DFT results

Compound; Symmetry; System; Theory; Remark; Surface energy γ [J/m2]
Sr4IrPd; C2/c; (001) surface, 6.4 Å film; r2SCAN; -; 0.36
SrSnS2; P21/m, monoclinic; (010)-oriented surface, t_film = 10.4 Å; optB86b-vdW; doubtful: it includes the strain energy of another functional's geometry; 0.78